At the evGW0@r2SCAN level, GeO₄Zr [No. 125] ((001) biaxial strain, ε = -1%) shows a calculated minimum vertical band gap of 5.898 eV.

According to r2SCAN+rVV10, C₄Cl₃CoO₄Si [No. 146] (under uniaxial strain of +1.5% in the [112̄0] direction, other dimensions fixed) has a calculated minimum vertical band gap of 4.156 eV.

In the lab, unstrained Cu2HgGeS4 (high-temperature orthorhombic, Pmn21) shows a band gap of 1.6 eV. At the TPSSh level, wurtzite-stannite Cu2HgGeS4 [Pmn21] (+2.25% biaxial strain in the (010) plane) shows a calculated minimum vertical band gap of 0.807 eV.

At the GGA-PBEsol level, O₁₂Pb₃SrTi₄ [No. 38] shows a calculated minimum vertical band gap of 1.716 eV.

At the evGW@r2SCAN level, Mg₂Se₂TeZn [No. 119] ([100]–[001] shear strain: +2.25%) shows a calculated minimum vertical band gap of 3.451 eV.

At the r²SCAN level, Li5HCl4 [I4/mmm] shows a calculated minimum vertical band gap of 5.313 eV.

According to HSEsol, GeSi₅ [No. 156] has a calculated minimum vertical band gap of 1.423 eV.

At the r2SCANh level, Cu4Sb4Se3STe4 [Pm] (-3% biaxial strain in the (001) plane, other dimensions held) shows a calculated minimum vertical band gap of 1.131 eV.

At the LAK level, KNbO₆Sc₂ [No. 146] shows a calculated minimum vertical band gap of 4.011 eV.

At the HSE06 level, AgCa₂Cl₆Li [No. 146] shows a calculated minimum vertical band gap of 5.294 eV and an optical transition energy (median) of 10.80 eV.

According to LDA, O₆PbSn₂Sr [No. 121] ((100) biaxial strain, ε = +3%) has a calculated minimum vertical band gap of 1.457 eV.

At the SG4 level, AgCrLiO₄ [No. 82] (+3.6% uniaxial strain parallel to [001]) shows a calculated minimum vertical band gap of 1.766 eV.